Calculated properties

| crystal | symmetry | case | method | ionization energy [eV] |
|---|---|---|---|---|
| Tl₆SCl₄ (100) surface | P4/mnc, no. 128 | outermost layer Tl (out of TlCl₂), subsurface 2 Cl (out of TlCl₂) and Tl, from the bulk band edges | r2SCAN+rVV10 | 4.7 |
| CdPb₂O₂Cl₂ (001) surface | C2/m, no. 12 | outermost layer Cl, subsurface Pb, from the bulk band edges | HSE06 hybrid DFT | 6.3 |